With PET-OMat-S (machine-learned potential), we obtain for AlB2-type ScB2 (P6/mmm) (+1.6% biaxial strain in the (0001) plane) a ΔE vs. the undeformed cell of 8.312 meV atom⁻¹ and a mean in-plane normal stress in the tension-positive convention of 7.870 GPa. Calculations on MgGeSbAsO8 (Cm) with vdW-DF-cx yield a me* of 0.31 m₀.